Calculations on Ti6PtAu (Pm-3) with GGA-PBEsol yield an electron-phonon coupling parameter of 0.404 and an electron mean free path at 300 K of 3.168 nm.
With HSE06 hybrid DFT, we obtain for titanium(III) nitride (TiN) ((111) in-plane biaxial strain of +1%) a softest optical mode frequency at q = 0 (negative if unstable) of 532.0 cm^-1.